[r²SCAN with HSE06 band edges] Ruddlesden-Popper Ba2SnO4 [I4/mmm], N on O's site, site 4c at 0 0.5 0, in the growth that favours it most: formation energy (charge +1, Fermi level at VBM) = 1.45 eV, formation energy (charge 0, Fermi level at VBM) = 2.53 eV, formation energy (charge -1, Fermi level at VBM) = 4.83 eV